First-principles data

amorphous oxide of In and Zn in the atomic ratio 2:1, quenched structure 8, no defects
functional: r²SCAN ΔSCF
remark: such values missed their lab check; a learned potential made the glass
avg. O 1s − In 3d BE separation shift (sample minus In$_2$O$_3$ crystal): -0.05 eV
avg. O 1s − Zn 2p BE separation shift (sample minus ZnO crystal): -0.42 eV